Q: What does r²SCAN+rVV10 give for MnPS3 (P-31m)?
A: The C11 is 110 GPa, the C12 is 32.8 GPa, the C13 is 5.6 GPa, the C33 is 31.7 GPa, the C44 is 5.8 GPa and the C15 is 2.0 GPa.

Q: What does r2SCAN give for La3RhPt2In3 (P-62m)?
A: The C11 is 122 GPa, the C12 is 65.7 GPa, the C13 is 82.6 GPa, the C33 is 119 GPa and the C44 is 42.8 GPa.

Q: What does r2SCAN give for SrIrCuZn (R3m)?
A: The C11 is 172 GPa, the C12 is 80.8 GPa, the C13 is 20.4 GPa, the C33 is 108 GPa, the C44 is 12.9 GPa and the C14 is 1.4 GPa.

Q: What does r2SCAN give for La3NiAg (C2/m)?
A: The C11 is 54.8 GPa, the C12 is 27.3 GPa, the C13 is 25.6 GPa, the C22 is 58.4 GPa, the C23 is 32.4 GPa and the C33 is 59.1 GPa.

Task: estimate the r2SCAN result for Yb2Pd3Ge5 (Ibam).
Answer: C44 46.1 GPa, C55 24.3 GPa and C66 41.7 GPa

Q: What does r2SCAN give for Na3Al(PO4)2 (C2/m)?
A: The C44 is 29.1 GPa, the C55 is 52.5 GPa, the C66 is 66.0 GPa, the C15 is 2.7 GPa, the C25 is 13.9 GPa and the C35 is 7.6 GPa.

Task: estimate the r²SCAN+rVV10 result for La4Bi3Se (P2/c).
Answer: C11 98.4 GPa, C12 29.8 GPa, C13 43.9 GPa, C22 98.7 GPa, C23 43.9 GPa and C33 84.5 GPa

Task: estimate the r²SCAN+rVV10 result for CsRbCd2Sb2 (P-3m1).
Answer: C11 70.3 GPa, C12 25.3 GPa, C13 9.3 GPa, C33 27.1 GPa, C44 12.4 GPa and C14 1.0 GPa